Simulation summary

compound; case; method; remark; water coverage [H2O per nm²]
(001) surface of non-polar orthorhombic (Pbcn) Hf0.5Zr0.5O2; with water at a chemical potential of -1.0 eV from a free molecule's energy at 0 K, lowest termination found; r²SCAN+rVV10; not checked against measurements; 7.1
(100) surface of cubic (fluorite, Fm-3m) CeO2; with water at a chemical potential of -1.5 eV from a free molecule's energy at 0 K, lowest termination found; r²SCAN+rVV10; not checked against measurements; 6.8
(001) surface of rutile (P42/mnm) TiO2; with water at a chemical potential of -1.5 eV from a free molecule's energy at 0 K, lowest termination found; r²SCAN+rVV10; not checked against measurements; 4.8
(100) surface of tetragonal (P42/nmc) HfO2; indexed on the primitive cell, with water at a chemical potential of -1.0 eV from a free molecule's energy at 0 K, lowest termination found; r²SCAN+rVV10; not checked against measurements; 8.2